DFT results

compound  system  theory  remark  activation energy offset from nickel self-diffusion by vacancy hopping (migration energy difference minus vacancy binding energy) [eV]
La on Ni's site in amorphous Ni50Zr50  mean over sites  r²SCAN  this method missed its lab check; a learned potential made the glass; only 1 site gave a value; sites were chosen for an easy hop of the host's atom  -0.64
Sn on Ni's site in amorphous Ni60Nb40  mean over sites  RPBE on r2SCAN geometries  the same calculation in r2SCAN missed its lab check; a learned potential made the glass; only 1 site gave a value; sites were chosen for an easy hop of the host's atom  -0.38
Pt atom occupying an Ni site in amorphous Ni50Ta50  mean across local environments, one per site  PBEsol on r2SCAN geometries  the same calculation in r2SCAN missed its lab check; a learned potential made the glass; only 2 sites gave a value; sites were chosen for an easy hop of the host's atom  -0.01
V atom occupying an Ni site in amorphous Ni50Ta50  mean across local environments, one per site  RPBE on r2SCAN geometries  the same calculation in r2SCAN missed its lab check; a learned potential made the glass; only 1 site gave a value; sites were chosen for an easy hop of the host's atom  0.04